First-principles data

GFN1-xTB (tight binding) gives SnSi3C2Ge2 (P3m1) a DOS within ~0.2 eV of E$_F$ of 0.223 states/eV per atom.
PBEsol gives PtNi2 (Immm) a DOS within ~0.2 eV of E$_F$ of 1.488 states/eV per atom, a Fermi velocity averaged over the Fermi surface of 2.724 10⁵ m/s, a spin polarization near the Fermi level of -68.03 % and a highest spin moment of any atom of 0.710 μ_B.